amorphous InGaZnO₄ cooled from the melt at 3 K/ps, In atom (neighbours O at 2.06, 2.10, 2.11 and 2.13 Å; nearest metal Zn at 3.21 Å; 4.26 Å from the defect) at an O vacancy (charge +1; the missing O was bonded to 1 Ga and 2 Zn; nearest metals Ga at 1.5 Å, Zn at 2.0 Å, Zn at 2.0 Å, Ga at 2.9 Å and Ga at 3.0 Å) by HSE06 on r2SCAN geometries (remark: not checked against measurements; a learned potential made the glass; this method's Ga and In couplings were 30 to 70% too small in two measured radicals; the isotropic part lacks core polarization; this form is never the stable one in HSE06) -> A_iso(¹¹⁵In) 165 MHz, principal hyperfine parameter Aii of ¹¹⁵In (smallest in magnitude) 162 MHz, principal hyperfine parameter Aii of ¹¹⁵In (second largest in magnitude) 163 MHz, strongest principal hyperfine coupling to the indium-115 nucleus 172 MHz